Calculated properties

Compound; Space group; Method; Computed bandgap energy [eV]
Al4InScN6; Cm; HSE06; 3.68